* CuZn2AlS4 (Pmn21, no. 31), temperature: 300: r2SCAN four-phonon contribution to the total scattering rate of heat-carrying phonons at 300 K (BTE, r2SCAN) 13 %, MFP below which phonons contribute 50% of κ_lat at 300 K (r²SCAN, BTE) 278.7 nm
* TcIr2 (Cmcm): r2SCAN crystal density 18.92 g/cm³, energy above the lowest-energy combination of other phases -19 meV atom⁻¹, cohesion energy 7.09 eV per atom, N(E_F) 0.62 per eV per atom